First-principles data

At the r2SCAN+rVV10 level, a zero-bias MIM junction of FE HfO2(111) (Pca2_1) with Ru(0001) on both sides (6 cation planes thick, hcp Ru strained to fit the film, abrupt single-domain model, polarization counted from cubic fluorite, polarized from bottom to top, with one O vacancy just under cation plane 6 from the bottom (by its place in the cubic fluorite), on a site that is fourfold in the bulk, one per 45 Å², neutral cell, planes counted from the interface that the polarization points away from) (remark: not checked against measurements; the vacancy moved to another sort of site, and these values are for that one) shows an out-of-plane polar cation-anion offset in cation plane 1 of 0.15 Å, an out-of-plane polar cation-anion offset in cation plane 2 of 0.18 Å, an out-of-plane polar cation-anion offset in cation plane 3 of 0.17 Å, an out-of-plane polar cation-anion offset in cation plane 4 of 0.17 Å, an out-of-plane polar cation-anion offset in cation plane 5 of 0.18 Å and an out-of-plane polar cation-anion offset in cation plane 6 of 0.25 Å.
At the r2SCAN+rVV10 level, a shorted capacitor of wurtzite Al0.67Sc0.33N (0001) between Ti-ended TiN(111) electrodes (8 cation planes thick, ordered alloy with zigzag chains of the rarer cation, rock-salt TiN strained to fit the film, single domain, with Y in place of all the outermost cations at its top interface, polarized toward the top interface, planes counted from the interface that the polarization points away from) (remark: not checked against measurements; the electrode is strained by up to 5.6%; an interface reacted) shows an out-of-plane polar cation-anion offset in cation plane 1 of 0.62 Å, an out-of-plane polar cation-anion offset in cation plane 2 of 0.51 Å, an out-of-plane polar cation-anion offset in cation plane 3 of 0.51 Å, an out-of-plane polar cation-anion offset in cation plane 4 of 0.52 Å, an out-of-plane polar cation-anion offset in cation plane 5 of 0.52 Å and an out-of-plane polar cation-anion offset in cation plane 6 of 0.52 Å.
According to r2SCAN+rVV10, a slab of Pca2_1 Hf0.5Zr0.5O2(111) in contact on both sides with the (111) surface of short-circuited iridium electrodes (6 cation planes thick, ordered alloy, fcc Ir strained to fit the film, abrupt single-domain model, polarization counted from cubic fluorite, with 1 O removed for each outermost cation at its top interface, polarized toward the top interface, planes counted from the interface that the polarization points away from) (remark: not checked against measurements) has an out-of-plane polar cation-anion offset in cation plane 1 of 0.09 Å, an out-of-plane polar cation-anion offset in cation plane 2 of 0.14 Å, an out-of-plane polar cation-anion offset in cation plane 3 of 0.13 Å, an out-of-plane polar cation-anion offset in cation plane 4 of 0.13 Å and an out-of-plane polar cation-anion offset in cation plane 5 of 0.12 Å.